Simulation summary

Task: estimate the hybrid DFT (HSE06) result for H interstitial in amorphous In-Ga-Sn-O (In:Ga:Sn = 1:1:1) (remark: a learned potential made the glass; probably too shallow; leaves out levels buried in the valence band).
Answer: inter-site standard deviation of the occupied Kohn-Sham eigenvalue of H, charge -1 0.27 eV